{"compound": "indium zinc oxide (amorphous, 1 In per 1 Zn)", "system": "O atom (bonded to 1 In and 2 Zn at 1.86 to 2.02 Å), pristine structure from quench run 1", "method": "HSE06 on r2SCAN geometries", "remark": "such values missed their lab check; a learned potential made the glass", "¹⁷O NMR quadrupolar coupling parameter C_Q [MHz]": 4.44}